Crystal & Symmetry & System & Method & Remark & Result \\
\hline
amorphous gallium zinc oxide with an atomic Ga:Zn ratio of 5:1 & - & H atom (neighbours Ga at 1.58 Å (which has 3 O), Ga at 1.77 Å (4 O); nearest O at 2.30 and 2.46 Å) at an O vacancy holding two H (charge +1; as unbonded H and H on metal; the missing O was bonded to 3 Ga; nearest metals Ga at 1.7 Å, Ga at 2.1 Å, Ga at 2.5 Å, Ga at 3.0 Å and Ga at 3.4 Å) & LAK on r²SCAN geometries & a learned potential made the glass; this form is never the stable one in HSE06 & net s spin on the atom (in its PAW sphere) 0.001 electrons \\
isolated neutral Al–W atom pair & - & head-on impact, CM-frame energies, lowest electronic state obtained & scalar-relativistic Hartree-Fock & not checked against measurements; lacks spin-orbit coupling, which matters here & distance of closest approach (at 1 eV) 2.165 Å; distance of closest approach (at 3 eV) 1.945 Å; distance of closest approach (at 10 eV) 1.642 Å; distance of closest approach (at 30 eV) 1.337 Å; distance of closest approach (at 100 eV) 1.043 Å \\
HfSi$_{2}$ (hafnium disilicide) & Cmcm, no. 63 & substitutional Hf (Hf_Si) in the off-centre configuration, Si 4c site with nearest-neighbor Si at 2.39 Å & r2SCAN meta-GGA & - & relaxation volume (216-site supercell) 13.1 Å³; distance from the defect atom to the nearest Si atom 2.72 Å; displacement of the Hf defect atom from the center of its site 0.82 Å; Bader charge of the Hf defect atom 0.89 e \\
one added water molecule (whole or as two hydroxyls) in amorphous In-Ga-Zn oxide (In:Ga:Zn = 1:1:2) & - & at a site beside a void where it rests at charge 0 as two hydroxyls, with O bonded to Zn at 1.92 Å, Zn at 2.08 Å, In at 2.35 Å, and O bonded to Ga at 1.83 Å, Zn at 1.97 Å, Fermi level at the conduction band minimum, against water vapour & r2SCAN meta-GGA & a learned potential made the glass; not checked against measurements, and a related check on crystals missed; without dispersion; one site in one model & formation energy (charge 0) -1.70 eV \\
disordered RuO$_{2}$ on Ru(0001) with an OH density of 3.8 nm⁻² (ruthenium native-oxide model) & - & HfCl4 adsorbed on a full inhibitor layer of acetylacetone (enol) (bound by Hacac + OH* → C5H7O2* + H2O; 2.5 per nm²), less one molecule per cell,, 1.57 nm² supercell & rev-vdW-DF2//r²SCAN+rVV10 & not checked against measurements; its electronic state is in doubt; one patch of a glass that a learned potential made & molecular adsorption energy (negative if bound) -1.67 eV \\
gaseous In(NH2)3⁻ & - & doublet, anion of: triamidoindium & ωB97X-D3(BJ) & - & In-N distance (center to ligand) 2.135 Å; N-In-N angle 106 degrees \\
amorphous indium zinc oxide with an atomic In:Zn ratio of 2:1 & - & O atom (neighbours In at 2.12 Å (which has 5 O), In at 2.16 Å (5 O), In at 2.20 Å (4 O), In at 2.30 Å (6 O); 2.41 Å from the defect) at an O vacancy (charge +1; the missing O was bonded to 3 In and 1 Zn; nearest metals In at 1.8 Å, In at 2.2 Å, Zn at 2.2 Å, In at 2.8 Å and In at 3.6 Å) & HSE06 on r²SCAN geometries & a learned potential made the glass; it may ionize in a larger cell; this form is never the stable one in HSE06 & net s spin on the atom (in its PAW sphere) 0.008 electrons; net p spin on the atom (in its PAW sphere) 0.045 electrons \\
HCl/β-Si$_{3}$N$_{4}$(10$\bar{1}$0) (6.8 molecules nm⁻² adsorbed on the clean surface) & - & removal of one surface atom as SiCl4(g), 1.32 nm² surface cell & RPBE//r²SCAN+rVV10 & not checked against measurements; a rebuilt layer, which a real surface needn't reach; an upper bound & removal energy (at the easiest site found, with any ligands taken from the surface) 1.26 eV \\
In-Ga-Zn oxide (amorphous, 1:1:4 metal atomic ratio) & - & O atom (bonded to 2 Ga and 1 Zn; 3.23 Å from the defect) at an O vacancy (charge +2; the missing O was bonded to 1 Ga and 3 Zn; nearest metals Zn at 2.2 Å, Zn at 2.4 Å, Ga at 2.4 Å, Zn at 2.6 Å and Ga at 3.1 Å) & r2SCAN meta-GGA & such values missed their lab check; a learned potential made the glass & quadrupole coupling C_Q of ¹⁷O 4.03 MHz; field-gradient asymmetry η 0.38 \\
clean (010) face of orthorhombic NiSi (Pnma, shortest axis b) & - & Cl atom (bonded to Sn, and to Ni of the surface) of intact adsorbed SnCl4, surface coverage 0.89 nm⁻² & RPBE ΔSCF on r²SCAN+rVV10 geometries & not checked against measurements; the thin slab distorts; the surface is metastable, as it has a lower form; partly dissociated, with a bond stretched by over 18%; at best metastable, as a reacted form is lower & core-level Cl 2p3/2 binding-energy shift (relative to Cl bonded to Sn in gaseous SnCl4, after adding the adsorbate-free surface's work function) -3.07 eV \\
clean molybdenum (110) surface & - & reaction SiMe3(NMe2) → C5H14NSi* + H* (by C-H scission; SiMe3(NMe2) = (dimethylamino)trimethylsilane), 1.12 nm² supercell & r²SCAN+rVV10 & this method missed its lab check on barriers & activation barrier (from the adsorbed state) 0.41 eV; transition-state energy (relative to the separated reactants) -0.92 eV \\
GaEt3 adsorbed on Ge(100)-(2×1), with one H on each dimer atom & - & intact molecule, surface coverage 0.78 nm^-2 & RPBE-D3//r²SCAN+rVV10 & not checked against measurements & adsorption energy (negative if bound) -0.60 eV \\